Compound, Space group, Method, Result
PdCuZnIn, F4̄3m, r²SCAN, interband ε2 (0.5 eV) 2.9; interband ε2 (0.75 eV) 1.0; interband ε2 (1 eV) 0.60; interband ε2 (1.25 eV) 0.42; interband ε2 (1.5 eV) 0.34; interband ε2 (2 eV) 0.74
Hf₃Ti₄TaN₈, R3̄m, r²SCAN, interband ε2 (0.5 eV) 66; interband ε2 (0.75 eV) 16; interband ε2 (1 eV) 7.1; interband ε2 (1.25 eV) 5.1; interband ε2 (1.5 eV) 4.3; interband ε2 (2 eV) 2.9
La₆SnSe₅, C2/m, r²SCAN+rVV10, interband ε2 (0.5 eV) 21; interband ε2 (0.75 eV) 5.7; interband ε2 (1 eV) 2.8; interband ε2 (1.25 eV) 1.9; interband ε2 (1.5 eV) 4.0; interband ε2 (2 eV) 6.6
TiPdAuIn, F4̄3m, r²SCAN, interband ε2 (3 eV) 18; interband ε2 (5 eV) 9.4
Sn₄BiSb₃, Pm3̄m, r²SCAN+rVV10, interband ε2 (3 eV) 4.3; interband ε2 (5 eV) 1.8
RaCe2Mn2O7, I4/mmm, r²SCAN+U, interband ε2 (0.5 eV) 15; interband ε2 (0.75 eV) 4.0; interband ε2 (1 eV) 3.1; interband ε2 (1.25 eV) 4.9; interband ε2 (1.5 eV) 2.6; interband ε2 (2 eV) 1.7
Ti₅Si₂As₂, Cmce, r²SCAN, interband ε2 (3 eV) 14; interband ε2 (5 eV) 11
TlAmS₂, R3̄m, r²SCAN+rVV10, interband ε2 (0.5 eV) 3.1; interband ε2 (0.75 eV) 5.6; interband ε2 (1 eV) 1.3; interband ε2 (1.25 eV) 1.2; interband ε2 (1.5 eV) 2.2; interband ε2 (2 eV) 2.4
Y5Te4Se, I4/mmm, r²SCAN+rVV10, interband ε2 (0.5 eV) 16; interband ε2 (0.75 eV) 18; interband ε2 (1 eV) 14; interband ε2 (1.25 eV) 14; interband ε2 (1.5 eV) 11; interband ε2 (2 eV) 5.8
Pd₆GeBi, P4/mmm, r²SCAN, interband ε2 (3 eV) 13; interband ε2 (5 eV) 7.4
DyIrSi₃, I4mm, r²SCAN, interband ε2 (3 eV) 18; interband ε2 (5 eV) 8.1
Fe3Rh2, I4/mmm, r²SCAN, interband ε2 (3 eV) 21; interband ε2 (5 eV) 7.0
Sc3Zr2Cu3, Immm, r²SCAN, interband ε2 (3 eV) 12; interband ε2 (5 eV) 7.9
Cu3Si, Imm2, r²SCAN, interband ε2 (0.5 eV) 16; interband ε2 (0.75 eV) 18; interband ε2 (1 eV) 29; interband ε2 (1.25 eV) 22; interband ε2 (1.5 eV) 21; interband ε2 (2 eV) 22
V₆AlAs, Pm3̄, r²SCAN, interband ε2 (0.5 eV) 78; interband ε2 (0.75 eV) 47; interband ε2 (1 eV) 43; interband ε2 (1.25 eV) 43; interband ε2 (1.5 eV) 35; interband ε2 (2 eV) 30
Ca7Bi3N2, I4/mmm, r²SCAN+rVV10, interband ε2 (3 eV) 6.9; interband ε2 (5 eV) 9.9
Mn₂FeSi, F4̄3m, r²SCAN, interband ε2 (3 eV) 25; interband ε2 (5 eV) 9.8
Ta₂Pd₃Pt₄, C2/m, r²SCAN, interband ε2 (0.5 eV) 66; interband ε2 (0.75 eV) 38; interband ε2 (1 eV) 32; interband ε2 (1.25 eV) 29; interband ε2 (1.5 eV) 29; interband ε2 (2 eV) 27
Hf₅Rh₆In, Immm, r²SCAN, interband ε2 (0.5 eV) 92; interband ε2 (0.75 eV) 43; interband ε2 (1 eV) 26; interband ε2 (1.25 eV) 20; interband ε2 (1.5 eV) 16; interband ε2 (2 eV) 14
LaY₂Ni₃In₃, Amm2, r²SCAN, interband ε2 (0.5 eV) 62; interband ε2 (0.75 eV) 32; interband ε2 (1 eV) 30; interband ε2 (1.25 eV) 22; interband ε2 (1.5 eV) 23; interband ε2 (2 eV) 22
Ba₃YAl₈, R3m, r²SCAN, interband ε2 (0.5 eV) 85; interband ε2 (0.75 eV) 57; interband ε2 (1 eV) 32; interband ε2 (1.25 eV) 29; interband ε2 (1.5 eV) 32; interband ε2 (2 eV) 20
SrGa₂Al₄, Cmmm, r²SCAN, interband ε2 (3 eV) 17; interband ε2 (5 eV) 3.2
Pt3Sn4, R-3m, r²SCAN, interband ε2 (0.5 eV) 34; interband ε2 (0.75 eV) 36; interband ε2 (1 eV) 30; interband ε2 (1.25 eV) 24; interband ε2 (1.5 eV) 22; interband ε2 (2 eV) 17
NiCu₃, P6₃/mmc, r²SCAN, interband ε2 (0.5 eV) 20; interband ε2 (0.75 eV) 33; interband ε2 (1 eV) 34; interband ε2 (1.25 eV) 29; interband ε2 (1.5 eV) 25; interband ε2 (2 eV) 19
La₆GeSe₃S₂, C2/m, r²SCAN+rVV10, interband ε2 (0.5 eV) 36; interband ε2 (0.75 eV) 12; interband ε2 (1 eV) 4.7; interband ε2 (1.25 eV) 3.6; interband ε2 (1.5 eV) 4.2; interband ε2 (2 eV) 4.7
ZrAuZn₂, F4̄3m, r²SCAN, interband ε2 (3 eV) 18; interband ε2 (5 eV) 9.2
Ca₂Pt₆As, C2/m, r²SCAN, interband ε2 (0.5 eV) 56; interband ε2 (0.75 eV) 44; interband ε2 (1 eV) 42; interband ε2 (1.25 eV) 39; interband ε2 (1.5 eV) 33; interband ε2 (2 eV) 17
Ca₃Zn₉Al₂, Immm, r²SCAN, interband ε2 (3 eV) 11; interband ε2 (5 eV) 4.6
CaIn₂Bi₂, I4/mmm, r²SCAN+rVV10, interband ε2 (3 eV) 14; interband ε2 (5 eV) 4.5
Ca₆ScS₈, Fm3̄m, r²SCAN, interband ε2 (0.5 eV) 15; interband ε2 (0.75 eV) 2.0; interband ε2 (1 eV) 2.2; interband ε2 (1.25 eV) 1.8; interband ε2 (1.5 eV) 0.28; interband ε2 (2 eV) 0.01
CrRh₄Ir, Cmmm, r²SCAN, interband ε2 (0.5 eV) 137; interband ε2 (0.75 eV) 83; interband ε2 (1 eV) 63; interband ε2 (1.25 eV) 56; interband ε2 (1.5 eV) 54; interband ε2 (2 eV) 40
YAgO, P4/nmm, r²SCAN, interband ε2 (0.5 eV) 20; interband ε2 (0.75 eV) 35; interband ε2 (1 eV) 62; interband ε2 (1.25 eV) 20; interband ε2 (1.5 eV) 9.5; interband ε2 (2 eV) 7.1